DFT results

r2SCAN+U gives Ba2H6NiO6 (space group P21/c) a root-mean-square displacement of Ba along one axis at 298 K of 0.108 angstrom, a root-mean-square displacement of Ni along one axis at 298 K of 0.099 angstrom, a root-mean-square displacement of O along one axis at 298 K of 0.120 angstrom and a root-mean-square displacement of H along one axis at 298 K of 0.179 angstrom.

r2SCAN + spin-orbit coupling predicts that valence-band holes in B2Ca2O7Si (space group P-421m) (remark: The holes are so heavy that they may hop rather than move in bands, which the calculation assumes) has a Seebeck coefficient S at T = 900 K and doping concentration 1e+18 cm⁻³ of 902 uV/K, a Seebeck coefficient S at T = 900 K and doping concentration 1e+19 cm⁻³ of 704 uV/K, a Seebeck coefficient S at T = 900 K and doping concentration 1e+20 cm⁻³ of 506 uV/K and a Seebeck coefficient S at T = 900 K and doping concentration 1e+21 cm⁻³ of 308 uV/K.

HSE06 + spin-orbit coupling gives Au2CaSe4Sn (space group I222) a σa/τ (undoped, 900 K) of 8.3e-05 ×10¹⁸ per Ω m s, a ratio of b-axis electrical conductivity to relaxation time at 900 K without doping of 0.00011 ×10¹⁸ per Ω m s and an undoped electrical conductivity over relaxation time along the c axis at 900 K of 7.1e-05 ×10¹⁸ per Ω m s.

r2SCAN + spin-orbit coupling gives valence-band holes in S2Se3Sr6Te (space group C2/m) a Seebeck coefficient S at T = 600 K and doping concentration 1e+18 cm⁻³ of 553 uV/K, a Seebeck coefficient S at T = 600 K and doping concentration 1e+19 cm⁻³ of 357 uV/K, a Seebeck coefficient S at T = 600 K and doping concentration 1e+20 cm⁻³ of 177 uV/K and a Seebeck coefficient S at T = 600 K and doping concentration 1e+21 cm⁻³ of 54 uV/K.